First-principles data

all-amorphous Al<sub>2</sub>O<sub>3</sub>-on-In<sub>3</sub>GaZn<sub>2</sub>O<sub>8</sub> stack, Ga atom (bonded to 4 O at 1.85 to 1.93 Å; 2.4 Å from the defect's centre; 1.2 Å into the amorphous In3GaZn2O8 from the interface) at an O vacancy (charge 0; 0.6 Å into the amorphous In3GaZn2O8 from the interface) in a stack
functional: HSE
remark: one small model of the interface
intrinsic-atomic-orbital (IAO) charge of Ga (ground state): 1.03 e

SiO<sub>2</sub>/GaN (polar faces), Ga atom (bonded to 1 F at 1.76 Å and 3 N at 1.91 to 1.94 Å; bonded to the added F; 0.9 Å into the GaN from the interface at the Ga face (0001) of GaN) at a Ga dangling bond (backed by three N) with added F (charge 0; at the interface at the Ga face (0001) of GaN) in a stack
functional: HSE
remark: one small model of the interface
intrinsic-atomic-orbital (IAO) charge of Ga (ground state): 1.00 e